[GLLB-SC] Ga4TeSe3 (#156), +1.5% uniaxial strain along [11-20]: computed smallest valence-to-conduction band gap at the same k-point = 0.626 eV
[HSE06@PBE] MoSSe (#186): computed smallest valence-to-conduction band gap at the same k-point = 2.131 eV
[HSE06@PBE] SiC7 (P-43m), +1% biaxial strain in the (001) plane: computed smallest valence-to-conduction band gap at the same k-point = 3.738 eV
[PBE0@PBE] Mo2S3Se (#156), +3.6% uniaxial strain along [11-20], other dimensions held: computed smallest valence-to-conduction band gap at the same k-point = 2.387 eV
[WC] InAlPAs (P3m1): computed smallest valence-to-conduction band gap at the same k-point = 0.540 eV
[HSE06@PBE] KLi2BN2 (#139), +1.5% biaxial strain in the (110) plane: computed smallest valence-to-conduction band gap at the same k-point = 5.193 eV
[HSE06@PBE] lanthanum lutetium aluminum oxide (LaLuAl2O6) (#123): computed smallest valence-to-conduction band gap at the same k-point = 5.148 eV
[PBEsol] SnSeS, nanosheet, +1.5% biaxial strain in its plane: computed smallest valence-to-conduction band gap at the same k-point = 1.036 eV